First-principles data

According to HSE06 + spin-orbit coupling, holes in HgO (P3221) has an absolute Seebeck coefficient S(T = 300 K) at doping level N = 1e+18 cm⁻³ of 676 μV K⁻¹, an absolute Seebeck coefficient S(T = 300 K) at doping level N = 1e+19 cm⁻³ of 479 μV K⁻¹, an absolute Seebeck coefficient S(T = 300 K) at doping level N = 1e+20 cm⁻³ of 287 μV K⁻¹ and an absolute Seebeck coefficient S(T = 300 K) at doping level N = 1e+21 cm⁻³ of 130 μV K⁻¹. According to HSE06 + spin-orbit coupling, holes in rhombohedral yttrium aluminum oxide (YAlO₃) (R-3c) has an absolute Seebeck coefficient S(T = 300 K) at doping level N = 1e+18 cm⁻³ of 555 μV K⁻¹, an absolute Seebeck coefficient S(T = 300 K) at doping level N = 1e+19 cm⁻³ of 359 μV K⁻¹, an absolute Seebeck coefficient S(T = 300 K) at doping level N = 1e+20 cm⁻³ of 185 μV K⁻¹ and an absolute Seebeck coefficient S(T = 300 K) at doping level N = 1e+21 cm⁻³ of 106 μV K⁻¹. According to hybrid DFT (HSE06), holes in Y2Mo3O12 (Pba2) (remark: The holes are so heavy that they may hop rather than move in bands, which the calculation assumes) has an absolute Seebeck coefficient S(T = 300 K) at doping level N = 1e+18 cm⁻³ of 813 μV K⁻¹, an absolute Seebeck coefficient S(T = 300 K) at doping level N = 1e+19 cm⁻³ of 615 μV K⁻¹, an absolute Seebeck coefficient S(T = 300 K) at doping level N = 1e+20 cm⁻³ of 417 μV K⁻¹ and an absolute Seebeck coefficient S(T = 300 K) at doping level N = 1e+21 cm⁻³ of 219 μV K⁻¹. At the HSE06 + spin-orbit coupling level, holes in cubic cadmium indium sulfide (CdIn₂S₄) (Fd-3m) shows an absolute Seebeck coefficient S(T = 300 K) at doping level N = 1e+18 cm⁻³ of 728 μV K⁻¹, an absolute Seebeck coefficient S(T = 300 K) at doping level N = 1e+19 cm⁻³ of 530 μV K⁻¹, an absolute Seebeck coefficient S(T = 300 K) at doping level N = 1e+20 cm⁻³ of 332 μV K⁻¹ and an absolute Seebeck coefficient S(T = 300 K) at doping level N = 1e+21 cm⁻³ of 138 μV K⁻¹.